Computed values

Calculations on the Mn dopant at a symmetric tilt grain boundary in bcc Mo (Σ17, boundary plane (530), rotation axis [001]) (areal solute density 1.15 atoms/nm²) with r2SCAN meta-GGA (remark: this method missed its lab check) yield an impurity segregation energy at its preferred segregation site, relative to its preferred site in bulk molybdenum (negative if bound) of -0.41 eV.